First-principles data

- monoclinic VB₃ (space group #12): r²SCAN density of electronic states g(E) within roughly 0.2 eV on either side of the Fermi level 0.178 states/eV per atom
- trigonal Al₃Ir₂ (space group #164), Alᵢ⁰, 45-site supercell, μ_Al at the Al-rich limit: GGA-PBEsol (remark: doubtful) defect formation enthalpy ΔH_f -1.11 eV